GGA-PBEsol gives Mg2SeTe (R-3m, No. 166) (remark: without LO-TO splitting) a top zone-centre optical mode of 310 cm-1.

HISS+SOC predicts that L12 Pt3Sn (Pm-3m, No. 221) (+1% biaxial strain in the (111) plane, other dimensions held) (remark: without LO-TO splitting) has a top zone-centre optical mode of 172 cm-1.